With PBEsol, we obtain for rhenium incorporated on the bismuth sublattice in GeBi2Te4 (space group R-3m) (1 in every 8 substituted) a total magnetic moment per cell of 2 Bohr magnetons and a largest atomic spin magnetic moment of 1.446 Bohr magnetons.
With r²SCAN+D3(BJ)-ATM, we obtain for palladium incorporated on the zinc sublattice in sphalerite (ZnS) (1 in every 16 substituted) a total magnetic moment per cell of 2 Bohr magnetons and a largest atomic spin magnetic moment of 0.866 Bohr magnetons.
With PBEsol, we obtain for a neutral oxygen monovacancy (site 1 of 4) in CrVP2O8F2 (space group P-1) (simulation box of 28 atoms) a total magnetic moment per cell of 8 Bohr magnetons and a largest atomic spin magnetic moment of 2.398 Bohr magnetons.
With PBEsol, we obtain for In substituting for Zn in Sr2ZnSi2O7 (space group P-421m) (1 in 4) a total magnetic moment per cell of 0.926 Bohr magnetons and a largest atomic spin magnetic moment of 0.141 Bohr magnetons.
Calculations on antimony incorporated on the selenium sublattice (next to 3 Zr) in ZrSn3S6Se2 (space group P3m1) (1 in every 6 substituted) with LDA (remark: doubtful: the moment doesn't fit the electron count, so bands are partly filled on this k-mesh) yield a total magnetic moment per cell of 0.750 Bohr magnetons and a largest atomic spin magnetic moment of 0.262 Bohr magnetons.
Calculations on vanadium incorporated on the hafnium sublattice in CaLa2HfO6 (space group R3) (1 in every 4 substituted) with r²SCAN+D3(BJ)-ATM yield a total magnetic moment per cell of 1 Bohr magnetons and a largest atomic spin magnetic moment of 0.828 Bohr magnetons.
With r²SCAN, we obtain for a neutral native titanium interstitial in cubic Rb2TiF6 (simulation box of 36 atoms) a total magnetic moment per cell of 4 Bohr magnetons.
With DD-r²SCANH, we obtain for antimony incorporated on the silicon sublattice in tetragonal SiS2 (1 in every 8 substituted) (remark: doubtful) a total magnetic moment per cell of 0.500 Bohr magnetons and a largest atomic spin magnetic moment of 0.070 Bohr magnetons.
With r²SCAN+rVV10, we obtain for cadmium incorporated on the silver sublattice in Cs2AgNbS4 (space group P-1) (1 in every 4 substituted) a total magnetic moment per cell of 1 Bohr magnetons and a largest atomic spin magnetic moment of 0.528 Bohr magnetons.
With HSE06, we obtain for a neutral nitrogen monovacancy (site 1 of 8) in ScInAl6N8 (space group P3m1) (simulation box of 64 atoms) (remark: doubtful) a total magnetic moment per cell of 1 Bohr magnetons.
With r²SCAN+D3(BJ), we obtain for titanium incorporated on the indium sublattice in HgInAsSe (space group R3m) (1 in every 7 substituted) a total magnetic moment per cell of 0.926 Bohr magnetons and a largest atomic spin magnetic moment of 0.749 Bohr magnetons.
With LDA, we obtain for a neutral antimony monovacancy (next to 2 Al and 2 In) in In3Al2Sb5 (space group I-4m2) (simulation box of 30 atoms) (remark: doubtful) a total magnetic moment per cell of 0.000 Bohr magnetons and a largest atomic spin magnetic moment of 0.000 Bohr magnetons.
With r²SCAN, we obtain for a neutral Cr vacancy (site 3 of 3) in CsCr5Se8 (space group C2/m) (28-atom cell) a total magnetic moment per cell of 24 Bohr magnetons and a largest atomic spin magnetic moment of 3.148 Bohr magnetons.
With LDA, we obtain for Te substituting for I (3-fold site) in SrIn2I4 (space group C2/m) (1 in 20) (remark: doubtful: the moment doesn't fit the electron count, so bands are partly filled on this k-mesh) a total magnetic moment per cell of 0.744 Bohr magnetons and a largest atomic spin magnetic moment of 0.127 Bohr magnetons.
Calculations on arsenic incorporated on the silicon sublattice in wadsleyite (Mg2SiO4) (space group Imma) (1 in every 4 substituted) with r²SCAN yield a total magnetic moment per cell of 0.999 Bohr magnetons and a largest atomic spin magnetic moment of 0.246 Bohr magnetons.
Calculations on a neutral N interstitial in Mg3HfTi2N6 (space group C2/m) (48-atom cell) with MS-B86bl yield a total magnetic moment per cell of 1 Bohr magnetons and a largest atomic spin magnetic moment of 0.318 Bohr magnetons.
Calculations on manganese incorporated on the germanium sublattice in MgGeP2 (space group I-42d) (1 in every 8 substituted) with r²SCAN yield a total magnetic moment per cell of 3 Bohr magnetons and a largest atomic spin magnetic moment of 3.248 Bohr magnetons.
Calculations on titanium incorporated on the zirconium sublattice in Hf2Zr2VS10 (space group C2/m) (1 in every 4 substituted) with r²SCAN+D3(BJ) yield a total magnetic moment per cell of 2 Bohr magnetons and a largest atomic spin magnetic moment of 1.092 Bohr magnetons.
With r²SCAN+D3(BJ), we obtain for sulfur incorporated on the nitrogen sublattice (site 3 of 7) in ScGa3Al3N7 (space group Cm) (1 in every 21 substituted) a total magnetic moment per cell of 1 Bohr magnetons and a largest atomic spin magnetic moment of 0.089 Bohr magnetons.
Calculations on a neutral indium monovacancy in InGaAl4Sb6 (space group Pm) (simulation box of 48 atoms) with r²SCAN (remark: doubtful) yield a total magnetic moment per cell of 0.253 Bohr magnetons and a largest atomic spin magnetic moment of 0.060 Bohr magnetons.
With vdW-DF2, we obtain for Co substituting for Cu (site 2 of 2) in BaCu3O4 (space group Cmmm) (1 in 12) (remark: doubtful: the moment doesn't fit the electron count, so bands are partly filled on this k-mesh) a total magnetic moment per cell of 4.358 Bohr magnetons and a largest atomic spin magnetic moment of 1.430 Bohr magnetons.
With WC, we obtain for Te substituting for I (3-fold site) in Cs2Li3I5 (space group C2/m) (20% Te) a total magnetic moment per cell of 1 Bohr magnetons and a largest atomic spin magnetic moment of 0.323 Bohr magnetons.
With SCAN+rVV10, we obtain for lanthanum incorporated on the tungsten sublattice (site 2 of 2) in gamma-WO3 (1 in every 8 substituted) (remark: doubtful: the moment doesn't fit the electron count, so bands are partly filled on this k-mesh) a total magnetic moment per cell of 1.997 Bohr magnetons and a largest atomic spin magnetic moment of 0.771 Bohr magnetons.
With r²SCAN+D3(BJ), we obtain for silicon incorporated on the nitrogen sublattice (6-fold site) in LaTaN2O (space group Pmc2_1) (1 in every 16 substituted) a total magnetic moment per cell of 1 Bohr magnetons and a largest atomic spin magnetic moment of 0.201 Bohr magnetons.